Computed values

In4Se3 (space group Pnnm), (010) surface, ending in InSe over In and Se by r²SCAN+rVV10 => isotropic part of the surface stress tensor (positive for tension) 0.3 N/m
1:2 ordered perovskite barium magnesium niobium oxide, N-for-O substitution, 3e Wyckoff site, (x, y, z) = (0.5, 0, 0) by HSE06 hybrid DFT => E(3+/2+) - E_VBM 0.27 eV, E_CBM - E(3+/2+) 4.00 eV, E(0/1-) - E_VBM 1.72 eV, E_CBM - E(0/1-) 2.55 eV